Simulation summary

- Ga2 Ir1 Sc1 in Cmcm, under 4.5 GPa: HISS computed bandgap energy 0.0 eV